Calculated properties

crystal & space group & system & theory & atomic volume [A^3/atom] \\
\hline
W2RuCo2Si4 & P3m1 & - & HSE06 & 14.2 \\
Al$_{3}$Pd$_{4}$La & C2/m & +2% (0001) biaxial strain & r²SCAN & 18.1 \\